Q: What does r²SCAN on r²SCAN+rVV10 geometries give for a C atom (bonded to 3 H and C; the lower in binding energy of 2 such) of intact adsorbed iPrOH on amorphous HfO2 with 6.7 OH per nm² (coverage 0.84 per nm²) (remark: one small patch, and a learned potential made the glass)?
A: The Bader charge of C (ground state) is 0.01 e, the Bader charge of C (with the core hole, counting its charge) is -1.11 e and the adsorbate's gain of Bader electrons with the core hole (which overstates the charge transfer) is 0.09.

Q: What does rev-vdW-DF2 give for Ni(111): cyclo[C(CHCH)CHCHCHCH]* → cyclo[C(CHC)CHCHCHCH]* + H*?
A: The C-H distance in the transition state (breaking bond) is 1.77 Å, the magnitude of the transition state's imaginary frequency (rigid slab) is 712 cm-1, the net Bader charge on the adsorbate in the transition state is -0.75 e and the zero-point correction to the forward barrier is -0.12 eV.

Q: What does RPBE-D3//r²SCAN+rVV10 give for SiMe3Cl adsorbed on amorphous SiO2 with 4.1 F per nm² (coverage 0.69 × 10¹⁴ cm⁻², molecular state) (remark: not checked against measurements; one small patch, and a learned potential made the glass; the surface is metastable, as it has a lower form)?
A: The adsorption energy (negative if bound) is -0.51 eV.

Q: What does r²SCAN+rVV10 give for an m-HfO2 (001) slab in vacuum (P21/c, 6 cation layers) (2×1 cell, bare, doped with 1 Ti for Hf per 53 Å² cell, dopants in the second cation layer) (remark: not checked against measurements; the k-mesh can miss a band edge)?
A: The ionisation energy (face near the dopants) is 7.40 eV, the ionisation energy (far face) is 7.40 eV, the electron affinity (face near the dopants) is 4.14 eV, the electron affinity (far face) is 4.15 eV and the calculated band gap (counting any surface states) is 3.26 eV.

Q: What does HSE06 give for F on S's site in free-standing monolayer 2H-MoS2 (remark: a lower bound, as the guest's own compounds aren't counted; not checked against measurements)?
A: The formation energy when neutral (Mo-rich, with F from F2 gas) is -1.80 eV and the formation energy when neutral (S-rich, with F from F2 gas) is -0.34 eV.

Task: estimate the RPBE//rev-vdW-DF2 result for cyclo[C(C(C)(CH3))CHCHC(CH2)CHCH](ads) + O(ads) → cyclo[C(C(C)(CH3))CHCC(CH2)CHCH](ads) + OH(ads) on Ru(0001) (remark: not checked against measurements).
Answer: reaction energy (each species adsorbed separately) 1.09 eV

Task: estimate the r²SCAN with HSE06 band edges result for chromium at an interstitial site in rhombohedral BaTiO3 (remark: a lower state may be missing; less sure for a partly filled d or f shell; an unsure finite-size correction; the carriers may be the host's own; a charge may not be stable; the host's gap is unsure).
Answer: transition level above valence band (+6/+5) 0.42 eV and transition level below conduction band (+6/+5) 3.54 eV

Task: estimate the r²SCAN with half a core hole result for an O atom (neighbours Ga at 1.90 Å (which has 5 O), In at 2.09 Å (6 O), In at 2.10 Å (5 O); 2.55 Å from the defect) at an O vacancy (charge +2; the missing O was bonded to 2 In and 1 Zn; nearest metals Zn at 2.1 Å, In at 2.2 Å, In at 2.4 Å, Ga at 3.1 Å and Ga at 3.4 Å) in amorphous InGaZnO4 (1 eV broadening, energy scale calibrated to ZnO's measured peak) (remark: not checked against measurements; a learned potential made the glass).
Answer: peak cross-section of the O K-edge absorption (1st of 3 peaks) 0.77 Mb, peak cross-section of the O K-edge absorption (2nd of 3 peaks) 1.13 Mb and peak cross-section of the O K-edge absorption (3rd of 3 peaks) 0.92 Mb